Calculated properties

InCuAu2 in P4/mmm, tetragonal, ε_biax = +2% in the (001) plane by GGA-PBE -> N(E) within ~0.2 eV of E_F 0.293 states/eV per atom, avg. Fermi velocity v_F 11.48 10⁵ m/s, E(ε) − E(0) 1.694 meV atom⁻¹, mean in-plane stress σ_∥ (positive = tensile) 0.968 GPa
RuHfSr2O6 in I4/m, tetragonal by GGA-PBEsol -> N(E) within ~0.2 eV of E_F 0.268 states/eV per atom, degree of spin polarisation around E_F -91.89 %, highest spin magnetic moment among all atomic sites 1.381 μB
HgSnSeTe in Pm, monoclinic by rev-vdW-DF2 (remark: doubtful: the k-mesh, or the interpolation on it, may be too coarse) -> N(E) within ~0.2 eV of E_F 0.436 states/eV per atom
TiHfN2 in P-6m2, hexagonal by r²SCAN -> N(E) within ~0.2 eV of E_F 0.274 states/eV per atom
1T-RhTe2 in P-3m1, -1.2% biaxial strain in the (0001) plane by GGA-PBE -> N(E) within ~0.2 eV of E_F 0.517 states/eV per atom, avg. Fermi velocity v_F 6.575 10⁵ m/s, E(ε) − E(0) 2.653 meV atom⁻¹, mean in-plane stress σ_∥ (positive = tensile) -1.520 GPa
Nb2Ta2AsP3 in Cm, monoclinic, (010)-plane biaxial strain: +2.4%, cell clamped out of plane by optB88-vdW -> N(E) within ~0.2 eV of E_F 0.144 states/eV per atom, E(ε) − E(0) 23.14 meV atom⁻¹, mean in-plane stress σ_∥ (positive = tensile) 8.787 GPa
Ga4NPAs2 in R3m, on the lattice of Al4NPAs2 by GGA-PBEsol -> N(E) within ~0.2 eV of E_F 0.074 states/eV per atom
Tl2SbBi in P4/mmm, tetragonal, -2% [001] uniaxial strain by GGA-PBEsol -> N(E) within ~0.2 eV of E_F 0.469 states/eV per atom, avg. Fermi velocity v_F 6.561 10⁵ m/s, E(ε) − E(0) 1.321 meV atom⁻¹, uniaxial stress σ (positive in tension) -0.853 GPa